CCSD(T) with measured sublimation enthalpies gives Rh(CH₂CHCH₂)(CO)₂(g) + 3 HCOOH(g) → Rh(s) + 8 CO(g) + (11/2) H₂(g) a Δ_rH(298 K) of 4.50 eV.

ωB97X-D3(BJ) predicts that the abstraction AlH(CH₃)₂(g) + O(g) → AlH(CH₂)(CH₃)(g) + OH(g) has a Δ_rS(298 K, 1 bar) of 19.4 J/(mol K) and a ΔZPE of reaction of -10.0 kJ/mol.

HSE06 on r2SCAN geometries predicts that an O atom (bonded to 2 In and 2 Zn at 1.89 to 2.33 Å) in amorphous InGaZnO_x (In/Ga/Zn molar ratio 2/1/1) (pristine, quenched model 8) (remark: such values missed their lab check; a learned potential made the glass) has a NQCC C_Q for ¹⁷O of 3.71 MHz.

r²SCAN gives V at the Σ11 symmetric tilt grain boundary of bcc Mo with boundary plane (332) and tilt axis [1-10] (solute on the Mo site 0.7 Å away from the interface plane, boundary area of 0.93 nm² per solute atom) (remark: this method missed its lab check) an impurity segregation energy with respect to the substitutional position in bulk Mo (negative = attractive) of 0.13 eV.

r²SCAN predicts that brittle cleavage parallel to the (100) crystallographic plane of vanadium metal (Im-3m) (fracture between adjacent planes of atoms initially 1.49 Å apart) (remark: r2SCAN probably overstates the clean faces' magnetism) has a rigid decohesion energy at an opening of 1.05 Å of 2.313 J/m^2, a rigid decohesion energy at an opening of 1.4 Å of 3.145 J/m^2, a rigid decohesion energy at an opening of 1.9 Å of 4.017 J/m^2, a rigid decohesion energy at an opening of 2.6 Å of 4.693 J/m^2, a rigid decohesion energy at an opening of 3.6 Å of 5.086 J/m^2 and an ideal work of separation (rigid, fully separated) of 5.243 J/m^2.

r2SCAN+rVV10 gives the H interstitial near the amorphous HfO₂/monolayer WS₂ interface (6.0 Å into the amorphous HfO2 from interface 1, bonded to 1 O at charge +1, bonded to 2 Hf at charge -1, Fermi level at the VBM of monolayer WS2, against H2 molecules) (remark: one site in one model; not converged with the cell's size; its depth differs with its charge; not checked against measurements) a formation energy, charge state +1 of -1.87 eV.

HSE gives an O vacancy with 2 N in place of 2 O beside it near the interface of monoclinic HfO2(001) on amorphous SiO2 (d = 0.2 Å from interface 1 into m-HfO₂) (remark: one site in one model; the defect moves or rebonds away from this site) a total spin magnetisation in charge state -1 of 1 Bohr magnetons and a Hirshfeld spin population of the most spin-polarized atom, Si, charge state -1 of 0.38 Bohr magnetons.

PBEsol on HSE06 geometries predicts that Ta_Al in wurtzite aluminium nitride (P6₃mc) (charge -1, spin 3/2, about Cs symmetry, nucleus: Ta with 5 N at 2.08 to 2.79 Å, part of the defect and with the most spin) (remark: transition-metal guests' couplings missed their lab check; sensitive to the k-mesh; rough, as it's sensitive to the k-mesh; the orbital term is left out, and may be large; the isotropic part lacks core polarization) has a dipolar hyperfine coupling constant of ¹⁸¹Ta (T in A∥ = a_iso + 2T) of 24.9 MHz.

ωB97M-V/C-PCM//B3LYP-D4 gives the breaking of the Sc-O bond in a cluster model of Sc₂O₃, Sc(OH)₂(H₂O)-OSc(OH)₂(H₂O), on reaction with H₃PO₄ in the aqueous phase (3 additional explicit water molecules, 1 M etchant, alternative to the lowest pathway found, incoming group binds to the metal first) (remark: this method missed its lab check; a structure keeps a stray imaginary mode; the metal has fewer neighbors than in many solids, so may react far more easily than its film; the metal may hold too few waters; ωB97M-V's barriers on metals are below measured ones; forms with a further bridge, which can be much lower, were left out) a Δ‡G at 25 °C (greatest increase from the reactants or any preceding local minimum) of 42.3 kJ/mol.

HSE predicts that the (V_P + C_P) complex in cubic indium monophosphide (F-43m) (charge +1, spin 1/2, about Cs symmetry, nucleus: In with 3 P at 2.53 to 2.54 Å, with the most spin) (remark: this charge is never the stable one; the isotropic part lacks core polarization) has a ¹¹⁵In HFC tensor principal value closest to zero of 510 MHz, an A(¹¹⁵In) principal value (second largest in magnitude) of 512 MHz and a ¹¹⁵In HFC tensor principal value of greatest magnitude of 734 MHz.

HSE06 on r2SCAN geometries predicts that an H atom (neighbours Ga at 1.69 Å (which has 3 O), Zn at 1.83 Å (4 O); nearest O at 2.60 and 2.81 Å) at an O vacancy holding one H (charge 0; as H on metal; the missing O was bonded to 1 Ga and 2 Zn; nearest metals Ga at 1.7 Å, Zn at 2.0 Å, Zn at 2.1 Å, Ga at 2.9 Å and Zn at 3.3 Å) in non-crystalline Ga-Zn oxide of metal composition Ga:Zn = 1:1 (remark: not checked against measurements; a learned potential made the glass; it may ionize in a larger cell; this form is never the stable one in HSE06) has an A_iso(¹H) of 102 MHz, a ¹H A-tensor principal value (smallest by absolute value) of 99.0 MHz, an A_mid(¹H) (hyperfine principal value of intermediate magnitude) of 100 MHz and a largest-magnitude eigenvalue of the ¹H hyperfine matrix of 108 MHz.

ωB97M-V//r2SCAN+rVV10 gives the reaction Sc(CO)* + CO(g) → Sc(CO)2* at a top Sc atom (originally bonded to 6 F) on ScF₃(100) (6-fold coordinated site) (A = 1.62 nm² per surface cell) (remark: not checked against measurements; a state may be metastable) a ligand uptake energy (negative = exothermic) of 0.38 eV.

r²SCAN gives the (Hᵢ + P_Te) complex in zinc-blende cadmium(II) telluride (F-43m) (charge-state-specific ground-state geometry) (remark: not checked against measurements) a lowest eigenvalue of the elastic dipole tensor in charge state 0 (positive for lattice expansion) of -1.4 eV, a middle principal value of the elastic dipole tensor P_ij at q = 0 (positive = expands the crystal) of -1.4 eV and a P_1 in the 0 charge state (elastic dipole principal values ordered P_1 ≥ P_2 ≥ P_3, positive for dilatation of the crystal) of -0.5 eV.

ωB97M-V/SMD//B3LYP-D4 gives wet-etch cleavage of the Si-C bond of SiF₃-CF₃ by F⁻ in water (cluster stand-in for an as-deposited or plasma-exposed low-k film) (3 extra explicit H2O, [etchant] = 1 M, associative pathway) (remark: this method missed its lab check; no saddle was found, so a constrained structure stands in for it) a ΔE_elec of TS1 (Si-F formation) vs. separated reactants of -24.2 kJ/mol.

r2SCAN on HSE06 geometries predicts that the (La_Al + C_O) complex in alpha-aluminum(III) oxide (charge +1, spin 1/2, about C1 symmetry, nucleus: Al with 6 O at 1.83 to 2.03 Å, 2.53 Å from the atom with the most spin) (remark: this charge is never the stable one; the isotropic part lacks core polarization) has a ²⁷Al isotropic hyperfine coupling constant of 17.6 MHz and a ²⁷Al dipolar hyperfine coupling b (A_∥ = a_iso + 2b) of 1.42 MHz.

PBEsol on r2SCAN geometries gives an K atom inserted into amorphous Zr₄₁Si₁₁N₄₈ (initially placed in the largest voids and relaxed, averaged over sites) (remark: the same calculation in r2SCAN missed its lab check; a learned potential made the glass; some hops end in hardly any well; other atoms move most in some hops; single hops understate the barrier to diffusion) a lowest barrier for a single hop of 2.55 eV and a dissolution energy at the saddle point of the lowest-barrier hop, relative to bulk K of 3.17 eV.

LAK on r2SCAN geometries gives an O atom (bonded to 3 In and 1 Ga; 3.22 Å from the defect) at interstitial H (charge +1; as a hydroxyl; nearest metals In at 2.6 Å, In at 2.7 Å, In at 2.7 Å, Ga at 2.8 Å and In at 3.0 Å) in amorphous InGaZnO_x (In/Ga/Zn molar ratio 3/2/1) (remark: such values missed their lab check; a learned potential made the glass) a NQCC C_Q for ¹⁷O of -2.20 MHz.

r²SCAN predicts that P trapped at a vacancy of Si in IrSi (Pnma) (P next to 6 Ir and 2 Si) (remark: not checked against measurements; the lowest interstitial has a host atom off its site, which may take a high barrier to reach; in the undisturbed crystal it would dissolve less, bind to vacancies more strongly and perhaps move faster) has a ZPE-uncorrected E_bind(P_i–vacancy) with attraction taken as positive of 5.19 eV and an E_bind(P_i–vacancy) incl. ZPE (attraction positive) of 5.19 eV.

one-shot HSE06 on r2SCAN+rVV10 orbitals and geometries gives a free-standing (101) film of 5 cation layers cut from tetragonal (P42/nmc) HfO2 (indexed on a 3.6 × 3.6 × 5.2 Å cell, with 2 × (O replaced by 2 F) on each face per 45 Å² cell) (remark: not checked against measurements; the bare film is only metastable; it may have no barrier to the lower form; only metastable) a reaction energy ΔE_r of the pristine film with HF, releasing H₂O, per O replaced by 2 F (negative if favourable) of -2.106 eV and a change in ionization potential relative to the bare film (from the bulk VBM, averaged over both surfaces) of 1.54 eV.

rev-vdW-DF2 on r2SCAN+rVV10 geometries predicts that the reaction Si-Si + H2S → Si-SH + H-Si of one molecule with one Si-Si bond in a-Si:H supercell of composition H₁₂Si₁₀₈ (hydrogen atomic fraction 10%) (at one 2.45 Å bond picked for a low product, with the attacked Si bonded to 1 H and 3 Si, and the leaving Si to 4 Si at angles of 109°, 119° and 122° to the bond) (remark: barely checked against measurements; a learned potential made the glass; other bonds change too; some cells of the glass have a lower form; probably about 0.2 eV too low, to judge by coupled cluster on molecules) has an energy of the activated complex relative to the free gas and the bare glass of 1.08 eV.

optB88-vdW//rev-vdW-DF2 gives the reaction Ni(iPr-amd)2* + H* → Ni(iPr-amd)* + HiPr-amd* on Al-terminated NiAl(100) (HiPr-amd: N,N'-diisopropylacetamidine, iPr-amd: N,N'-diisopropylacetamidinate) (remark: the same calculation in rev-vdW-DF2 missed its lab check; an adsorbed state has a lower form, perhaps behind a barrier; the path may rise further; a lower minimum lies just before the saddle; only an estimate, as no saddle converged; the top lies below the separated reactants or products) a ΔE‡ from the separately adsorbed reactants of -0.18 eV.

r2SCAN + one-dimensional multiphonon theory with HSE06 coupling predicts that the (V_Ga + Fe_Ga) complex in wurtzite gallium mononitride (P6₃mc) (total spin moment of 2 μB in the 0 charge state and 3 μB in the -1 charge state) (remark: the spin is unsure; may be a broken-symmetry spin state; from an extrapolated curve; other routes probably dominate; such values missed their lab check badly, and real capture can be far faster) has an electron trapping cross-section at 300 K, direct multiphonon mechanism, trap charge 0 before capture of 9.3e-24 cm².

HSE predicts that Zn_Hf point defect close to the interface of amorphous HfO₂ on amorphous In₃GaZn₂O₈ (0.1 Å deep in the a-In₃GaZn₂O₈ layer measured from interface 1, bonded to 6 O) (remark: one site in one model; involves a charge at which the stack's own anions bond to each other; this method missed its lab check) has a U_eff = E(q+1) + E(q−1) − 2E(q) at q = -1 of -0.78 eV.

r2SCAN+rVV10 predicts that orthorhombic Pca2₁ Hf₀.₅Zr₀.₅O₂ (biaxially strained (-3%) (011) film, single Hf₁₆Zr₁₆O₆₄ SQS, coherent polarization reversal, O-crossing path through Pbcm (cation planes traversed)) (remark: not checked against measurements) has a polarization switching barrier of 126.9 meV per formula unit, a P_s = ΔP/2 along the c axis of 65.1 μC/cm² and a P_s (⊥ film plane) of 47.4 μC/cm².